Q: What does HSE06+D3 give for Bi1 Ca1 Cl1 O2 [No. 62]?
A: The calculated band gap is 4.56 eV.

Measurements on Si0.5Ge0.5 (alloy, amorphous) find an optical gap of 1.43 eV (film, hydrogenated a-Si,Ge:H, about 50 at.% Ge, magnetron sputtered, Tauc plot).
Q: What does HSE06+D3 give for zinc-blende GeSi [No. 216]?
A: The calculated band gap is 1.05 eV.

Task: estimate the r2SCAN meta-GGA result for Cr1 Mo1 N4 [No. 59].
Answer: calculated band gap 0.76 eV

Q: What does r2SCAN+U give for Cu1 La3 O6 [No. 10]?
A: The calculated band gap is 1.10 eV.